DFT results

According to revPBE, a neutral missing tantalum atom in Ta2Si (I4/mcm, #140) (24-atom simulation cell, Ta-rich chemical potentials) (remark: doubtful: it includes the strain energy of another functional's geometry) has a formation energy E_f of 3.06 eV.

According to SevenNet-l3i5+D3(BJ) (machine-learned potential), a neutral missing sulfur atom in Al4TeSe2S (P3m1, #156) (32-site supercell, all Δμ = 0 relative to the elemental phases) has a formation energy E_f of 3.70 eV.

According to PET-OMat-S+D3(BJ) (machine-learned potential), a neutral Sb interstitial in Sb2Se2Te (R3m) (under +2% of biaxial strain in the (0001) plane, 35-atom cell, from the pure elements) has a formation energy E_f of 1.95 eV.

According to SevenNet-l3i5 (machine-learned potential), a neutral missing oxygen atom (9-fold site) in SrCeO3 (P3m1, #156) (45-site supercell, all Δμ = 0 relative to the elemental phases) has a formation energy E_f of 3.19 eV.

At the PW91 level, a neutral missing selenium atom (site 1 of 4) in Cd5Se4Te (Cm, #8) (30-site supercell, all Δμ = 0 relative to the elemental phases) (remark: doubtful: it includes the strain energy of another functional's geometry) shows a formation energy E_f of 2.84 eV.

According to PET-MAD-S 1.6 (machine-learned potential), a neutral N-on-C antisite in Zr4CN (Cmmm) (24-atom cell, from the pure elements) has a formation energy E_f of -2.03 eV.

At the PBE+D3(BJ) level, a neutral P-on-Ga antisite in zinc-blende GaP (F-43m) (32-atom cell, P-rich) (remark: doubtful: it includes the strain energy of another functional's geometry) shows a formation energy E_f of 2.01 eV.

At the PBE level, a neutral missing arsenic atom (next to 2 Ga and 2 In) in In4Ga3As7 (P1, #1) (28-site supercell, all Δμ = 0 relative to the elemental phases) (remark: doubtful: it includes the strain energy of another functional's geometry) shows a formation energy E_f of 2.15 eV.

According to RPBE, a neutral copper interstitial in Ga5AlP6 (P1, #1) (24-site supercell, all Δμ = 0 relative to the elemental phases) (remark: doubtful: it includes the strain energy of another functional's geometry) has a formation energy E_f of 2.35 eV.

According to PET-OMat-S (machine-learned potential), a neutral missing zinc atom in Mg3ZnO4 (Cmmm, #65) (32-site supercell, all Δμ = 0 relative to the elemental phases) has a formation energy E_f of 4.97 eV.

At the MACE-MPA-0 (machine-learned potential) level, a neutral missing iron atom in FePI (Pmn2_1, #31) (24-site supercell, all Δμ = 0 relative to the elemental phases) (remark: doubtful: it relaxed to a cell whose proportions differ from the given one's by over 8%) shows a formation energy E_f of 0.39 eV.

At the LDA level, a neutral Si vacancy (site 2 of 7) in Ge5Si7 (Cm) (36-atom cell, Ge-rich) (remark: doubtful: it includes the strain energy of another functional's geometry) shows a formation energy E_f of 3.46 eV.

According to PET-OMAD-S (machine-learned potential), a neutral Sn interstitial in SnCdTe2 (R-3m) (28-atom cell, from the pure elements) has a formation energy E_f of 1.45 eV.

According to LDA, a neutral missing zirconium atom in Hf2ZrSe3Te3 (P3m1, #156) (36-site supercell, all Δμ = 0 relative to the elemental phases) (remark: doubtful: it includes the strain energy of another functional's geometry) has a formation energy E_f of 5.17 eV.

According to MACE-MPA-0 (machine-learned potential), a neutral missing lead atom in Li3Pb (Fm-3m, #225) (32-atom simulation cell, Pb-rich chemical potentials) has a formation energy E_f of 1.19 eV.

According to SevenNet-0 (machine-learned potential), neutral aluminum on the zirconium site in ZrAlB4 (Pmmm, #47) (24-site supercell, all Δμ = 0 relative to the elemental phases) has a formation energy E_f of 2.82 eV.

At the r2SCAN level, a neutral missing titanium atom (site 1 of 2) in ZrTi3O8 (C222, #21) (36-site supercell, all Δμ = 0 relative to the elemental phases) (remark: doubtful: it includes the strain energy of another functional's geometry) shows a formation energy E_f of 14.45 eV.

According to LDA, a neutral native carbon interstitial in Ti6CN5 (P-1, #2) (24-site supercell, all Δμ = 0 relative to the elemental phases) (remark: doubtful: it includes the strain energy of another functional's geometry) has a formation energy E_f of 5.46 eV.

According to PBEsol, a neutral native bromine interstitial in SrHBr (P4/nmm, #129) (24-site supercell, all Δμ = 0 relative to the elemental phases) (remark: doubtful: a label or description may not fit the structure that was computed) has a formation energy E_f of 0.86 eV.

According to MACE-MPA-0 (machine-learned potential), a neutral native tantalum interstitial in ilmenite-type LiTaO3 (40-site supercell, all Δμ = 0 relative to the elemental phases) has a formation energy E_f of 2.97 eV.

According to LDA, a neutral missing hafnium atom in HfPtSi (F-43m, #216) (24-site supercell, all Δμ = 0 relative to the elemental phases) has a formation energy E_f of 5.62 eV.

According to SCAN, a neutral missing tin atom (site 3 of 3) in CuSnO2 (Pm, #6) (24-site supercell, all Δμ = 0 relative to the elemental phases) (remark: doubtful: it includes the strain energy of another functional's geometry) has a formation energy E_f of 3.01 eV.

According to PBEsol, a neutral missing lead atom in Ru4Pb4O13 (I-4m2, #119) (42-site supercell, all Δμ = 0 relative to the elemental phases) has a formation energy E_f of 2.01 eV.

According to PET-OMat-S+D3(BJ) (machine-learned potential), neutral sulfur on the hafnium site in HfSnSSe3 (P3m1, #156) (24-site supercell, all Δμ = 0 relative to the elemental phases) has a formation energy E_f of 5.30 eV.